{"formula": "beta-Ga2O3", "sg": "C2/m", "case": "Ca on Ga's site next to Ti on Ga's site, charge 0, on the Ga site with 6 O at 1.94 to 2.07 Å", "xc": "DFT-r2SCAN", "remark": "such values missed their lab check", "O 1s EB(defective) − EB(pristine) in the initial-state picture for an atom 1.3 Å from the defect centre [eV]": 0.32, "O 1s EB(defective) − EB(pristine) in the initial-state picture for an atom 1.5 Å from the defect centre [eV]": -0.15, "O 1s EB(defective) − EB(pristine) in the initial-state picture for an atom 2.5 Å from the defect centre [eV]": 0.43, "initial-state O 1s core-level binding-energy shift relative to the perfect crystal (single atom 2.6 Å from the defect center, lower value of the 2 inequivalent sites at that distance) [eV]": -0.85, "initial-state O 1s core-level shift (CLS, binding-energy scale) from pristine bulk for one atom in the shell 2.6 Å from the defect center, higher in value of the shell's 2 site classes [eV]": 0.08, "O 1s EB(defective) − EB(pristine) in the initial-state picture for an atom 2.7 Å from the defect centre [eV]": -0.52}
{"formula": "monoclinic HfO2", "case": "defect pair of carbon incorporated on the oxygen sublattice and indium incorporated on the hafnium sublattice, net charge +3, at the O lattice position having 3 Hf atoms 2.04 to 2.14 Å away", "xc": "DFT-r2SCAN", "remark": "such values missed their lab check", "O 1s EB(defective) − EB(pristine) in the initial-state picture for an atom 2.1 Å from the defect centre [eV]": 2.12, "O 1s EB(defective) − EB(pristine) in the initial-state picture for an atom 2.2 Å from the defect centre [eV]": 1.66, "O 1s EB(defective) − EB(pristine) in the initial-state picture for an atom 2.3 Å from the defect centre [eV]": 0.29, "O 1s EB(defective) − EB(pristine) in the initial-state picture for an atom 2.4 Å from the defect centre [eV]": 1.67, "O 1s EB(defective) − EB(pristine) in the initial-state picture for an atom 2.5 Å from the defect centre [eV]": 0.52, "O 1s EB(defective) − EB(pristine) in the initial-state picture for an atom 2.8 Å from the defect centre [eV]": 1.50}
{"formula": "monoclinic ZrO2", "sg": "P21/c", "case": "F on O's site next to Ga on Zr's site, charge -2, on the O site with 3 Zr at 2.05 to 2.16 Å", "xc": "DFT-r2SCAN", "remark": "such values missed their lab check", "initial-state O 1s core-level binding-energy shift relative to the perfect crystal (single atom 3.5 Å from the defect center, lower value of the 2 inequivalent sites at that distance) [eV]": -0.49, "initial-state O 1s core-level shift (CLS, binding-energy scale) from pristine bulk for one atom in the shell 3.5 Å from the defect center, higher in value of the shell's 2 site classes [eV]": -0.31, "initial-state O 1s core-level binding-energy shift relative to the perfect crystal (single atom 3.6 Å from the defect center, lower value of the 2 inequivalent sites at that distance) [eV]": -0.34, "initial-state O 1s core-level binding energy shift relative to the pristine crystal, averaged over 2 atoms at 3.6 Å from the defect center (higher value of 2 inequivalent site types at that distance) [eV]": -0.21}
{"formula": "ordered Hf0.5Zr0.5O2", "sg": "Pc, monoclinic", "case": "defect pair of lanthanum incorporated on the zirconium sublattice and the hydrogen interstitial, defect with net charge 0 in the polar orthorhombic polymorph, (001) planes occupied alternately by hafnium and zirconium", "xc": "DFT-r2SCAN", "remark": "such values missed their lab check", "O 1s EB(defective) − EB(pristine) in the initial-state picture for an atom 3.1 Å from the defect centre [eV]": -0.02, "O 1s EB(defective) − EB(pristine) in the initial-state picture for an atom 3.2 Å from the defect centre [eV]": -0.04, "initial-state O 1s core-level binding-energy shift relative to the perfect crystal, averaged over 2 atoms 3.5 Å from the defect center [eV]": -0.18, "O 1s EB(defective) − EB(pristine) in the initial-state picture for an atom 3.6 Å from the defect centre [eV]": -0.02, "O 1s EB(defective) − EB(pristine) in the initial-state picture for an atom 4.7 Å from the defect centre [eV]": 0.18, "O 1s EB(defective) − EB(pristine) in the initial-state picture for an atom 4.9 Å from the defect centre [eV]": 0.24}